First-principles data

When a surface O atom (bonded to 2 Hf, and to Zr of the adsorbate; 0.1 Å below the adsorbate-free surface's top heavy atom; one of 2 alike) beside reacted ZrCp(NMe2)3 (turned into C11H24N3Zr (with H from the slab, on Hf and O)) on hydroxylated m-HfO2(001) at a bridging OH coverage of 7.6 nm⁻² (surface coverage 0.95 nm⁻²) is calculated with PBEsol ΔSCF on r2SCAN+rVV10 geometries (remark: its lab check passed, but had no case like this; other products may be lower), the O 1s core ionization energy (relative to the vacuum level of the surface with no adsorbate, calibrated using one experimental peak) is 534.92 eV and the ΔEB(O 1s) relative to the substrate line is -0.48 eV.
We ran HSE06 ΔSCF on r2SCAN+rVV10 geometries on a surface O atom (bonded to Si, and to Zr of the adsorbate; 0.4 Å below the adsorbate-free surface's top heavy atom; one of 2 alike) beside the adsorbed product of the step O-H* + O-Zr(NEtMe)3* → (O)2Zr(NEtMe)2* + HNEtMe (earlier: Zr(NEtMe)4 binds at O-H and loses NEtMe as HNEtMe) on amorphous SiO2 with 4.1 OH groups/nm² (surface coverage 0.69 nm⁻²) (remark: its lab check passed, but had no case like this; one small patch, and a learned potential made the glass; the surface is metastable, as it has a lower form; the product may have lower forms) and found that its O 1s core ionization energy (relative to the vacuum level of the surface with no adsorbate, calibrated using one experimental peak) is 536.64 eV and its ΔEB(O 1s) relative to the substrate line is -1.53 eV.